Calculated properties

B2 nickel monoaluminide (Pm-3m, cubic), +3.6% uniaxial strain along [001], other dimensions held by EAM (force field) => energy relative to the unstrained cell 7.868 meV/atom, uniaxial stress, positive in tension 5.957 GPa
PbTiCl3I3, free-standing 2D crystal, +1.6% biaxial strain in its plane by PET-MAD-S 1.6 (machine-learned potential) => energy relative to the unstrained cell 1.211 meV/atom, mean in-plane stress, positive in tension 0.194 N/m
Co4Ni3Cu (Pmmm), -3% uniaxial strain along [010] by EAM (force field) => energy relative to the unstrained cell 3.154 meV/atom, uniaxial stress, positive in tension -2.842 GPa
frankdicksonite (barium fluoride), -2% biaxial strain in the (110) plane by PW91 => energy relative to the unstrained cell 5.577 meV/atom, mean in-plane stress, positive in tension -1.942 GPa
GeSc2Se4, free-standing 2D crystal, +0.75% biaxial strain in its plane by r2SCAN+rVV10 => energy relative to the unstrained cell 0.836 meV/atom, mean in-plane stress, positive in tension 1.126 N/m
ordered W0.875Mo0.125 (P-4m2, tetragonal), -3% uniaxial strain along [110] by PET-OMat-S (machine-learned potential) => energy relative to the unstrained cell 13.53 meV/atom, uniaxial stress, positive in tension -8.847 GPa
Ge2Bi2Te5 (Cm, monoclinic), -0.8% biaxial strain in the (001) plane by GGA-PBEsol => energy relative to the unstrained cell 1.236 meV/atom, mean in-plane stress, positive in tension -0.805 GPa
rutile tin dioxide, +1% biaxial strain in the (001) plane by MACE-MPA-0 (machine-learned potential) => energy relative to the unstrained cell 2.021 meV/atom, mean in-plane stress, positive in tension 2.548 GPa
Al3As2Sb (P3m1, trigonal), -3% biaxial strain in the (11-20) plane by GGA-PBEsol => energy relative to the unstrained cell 19.05 meV/atom, mean in-plane stress, positive in tension -4.085 GPa
carbon, free-standing 2D crystal, +3% biaxial strain in its plane by GGA-PBE => energy relative to the unstrained cell 55.33 meV/atom, mean in-plane stress, positive in tension 10.27 N/m
sodium disilicate (P4/mmm, tetragonal), +1% biaxial strain in the (100) plane, other dimensions held by DFT-LDA => energy relative to the unstrained cell 1.464 meV/atom, mean in-plane stress, positive in tension 2.477 GPa
ordered Mo0.5W0.5N (P-3m1, trigonal), -2.4% uniaxial strain along [0001] by PET-OMAD-S (machine-learned potential) => energy relative to the unstrained cell 9.357 meV/atom, uniaxial stress, positive in tension -12.86 GPa
cubic cesium lead fluoride (Pm-3m, cubic), -1.5% biaxial strain in the (001) plane by DFT-LDA => energy relative to the unstrained cell 4.240 meV/atom, mean in-plane stress, positive in tension -2.212 GPa
In3P2As (P3m1, trigonal), -0.5% biaxial strain in the (0001) plane by GGA-PBEsol => energy relative to the unstrained cell 0.558 meV/atom, mean in-plane stress, positive in tension -0.667 GPa
rock-salt TaC (Fm-3m), -1.6% biaxial strain in the (001) plane by GGA-PBE (remark: doubtful) => energy relative to the unstrained cell 14.33 meV/atom
ordered W0.5Mo0.5S0.5TeSe0.5 (Pmn2_1, orthorhombic), +3.6% biaxial strain in the (010) plane by PBE+D3(BJ) => energy relative to the unstrained cell 31.04 meV/atom, mean in-plane stress, positive in tension 6.274 GPa